First-principles data

r2SCAN shifted to the HSE06 gap predicts that tetragonal hafnium tetrafluoride has a refractive index at long wavelengths of 1.59, an electronic permittivity of 2.52, a refractive index at 589 nm of 1.60, a birefringence at long wavelengths of 0.004, a birefringence at 589 nm of 0.005 and a Abbe number of 93. Measurements on HfF4 (C2/c) find a size of the birefringence of 0.04 (at 589 nm). r2SCAN+rVV10 shifted to the HSE06 gap gives the silver copper sulfide Ag₃CuS₂ [R-3m] a refractive index at long wavelengths of 2.38, an electronic permittivity of 5.65, a refractive index at 589 nm of 2.54, a birefringence at long wavelengths of 0.027, a birefringence at 589 nm of 0.057 and an onset of direct absorption at 1 per μm of 2.96 eV.